Simulation summary

[r2SCAN-D4//PBE0-D3(BJ)] gas-phase reaction Sc(acac)3 → Sc(acac)2(CH3) + CH3C(O)CHCO, acac: acetylacetonate (remark: not checked against measurements): ΔH_rxn at 298 K = 350.1 kJ mol⁻¹
[DFT-r2SCAN] amorphous In-Ga-Zn oxide (In:Ga:Zn = 5:1:3), O atom (bonded to 2 In and 1 Zn; to 3 In and 1 Zn without the defect; 2.29 Å from the defect) at an O vacancy (charge +2; the missing O was bonded to 2 In and 1 Zn; nearest metals Zn at 2.0 Å, In at 2.4 Å, In at 2.5 Å, In at 3.4 Å and In at 3.5 Å) (remark: not checked against measurements; a learned potential made the glass; without the cell's charged background, about 0.2 eV higher per unit of positive charge; with the core hole its sign may differ): initial-state O 1s binding energy relative to the average for oxygen in the defect-free film = 0.17 eV, initial-state contribution to the O 1s binding energy shift, referenced to the same atom with no defect present = 0.36 eV
[HSE06 ΔSCF on r2SCAN+rVV10 geometries] dehydrated amorphous SiO2 with strained, exposed Si sites and 1.4 free OH/nm², Cl atom (bonded to Si of the surface) of reacted SiCl4 (split into Cl3Si (on O) and Cl (on Si)), surface coverage 0.69 nm⁻² (remark: its lab check passed, but had no case like this; one small patch, and a learned potential made the glass; the surface is metastable, as it has a lower form; other products may be lower): binding energy Eb of the chlorine 2p3/2 level with respect to the vacuum level of the surface without adsorbates (calibrated to one measured line) = 205.99 eV
[LAK on r2SCAN geometries] non-crystalline In–Ga–Zn oxide with [In]:[Ga]:[Zn] = 1:2:1, O atom (bonded to 2 In and 1 Ga; 3.68 Å from the defect) at an O vacancy holding two H (charge +2; as one H on metal and a hydroxyl; the missing O was bonded to 1 Ga and 3 Zn; nearest metals Zn at 1.8 Å, Zn at 1.9 Å, Zn at 2.1 Å, Ga at 2.4 Å and In at 3.4 Å) (remark: such values missed their lab check; a learned potential made the glass): C_Q(¹⁷O) = 5.61 MHz
[harmonic transition-state theory on RPBE//rev-vdW-DF2] conversion of adsorbed CH2CCHCCH and adsorbed oxygen into adsorbed CHCCHCCH and adsorbed OH on Mo(321): log10 k_fwd (s⁻¹ per site, unit coverages) at 200 °C = 1.8, log10 k_fwd (s⁻¹ per site, unit coverages) at 300 °C = 3.7, log10 k_fwd (s⁻¹ per site, unit coverages) at 400 °C = 5.0, log10 of the site-normalized backward rate constant in s⁻¹ at unit coverages, 300 °C = 6.2
[HISS] Si dangling bond (backed by two Si and one O) near the interface of SiO2 on Si(001) (model 3), 0.7 Å into the Si from interface 2, total charge 0, reaction: Si• + H2O → Si-OH + H (remark: one path at one site in one model; the released atom ends up bonded, not free; an end point may not be fully relaxed; the path dips below its end; not checked against measurements): relative energy of the final state (zero: separated neutral dangling bond and H2O gas molecule) = 0.23 eV
[harmonic transition-state theory on r2SCAN+rVV10//rev-vdW-DF2] BHN(C(CH3)(NCH(CH3)2))(CH(CH3)2)* → BN(C(CH3)(NCH(CH3)2))(CH(CH3)2)* + H* on Cu(111) (remark: the same calculation in rev-vdW-DF2 missed its lab check on barriers): log10(kf/s⁻¹) at 200 °C = 11.1, log10(kf/s⁻¹) at 300 °C = 11.5, log10(kf/s⁻¹) at 400 °C = 11.8, log10 of the site-normalized backward rate constant in s⁻¹ at unit coverages, 300 °C = 9.6
[CCSD(T)//ωB97X-D3(BJ)] the gas-phase ion-pair formation e⁻ + Hdmap → CH3CH(CH2)OH⁺ (rearranged) + NMe2⁻ + e⁻, parent molecule: 1-dimethylamino-2-propanol (remark: not checked against measurements): thermochemical threshold at 0 K = 8.81 eV